DFT results

| Formula | System | Functional | Length of the shortest adsorbate-to-surface O-Ru bond [Å] | Largest C-O bond length change upon adsorption [Å] | Maximum adsorption-induced C–C bond length change [Å] |
|---|---|---|---|---|---|
| tBuOH adsorbed on bare Ru(0001) | molecularly adsorbed at 0.99 per nm² | r2SCAN+rVV10 | 2.24 | 0.035 | -0.012 |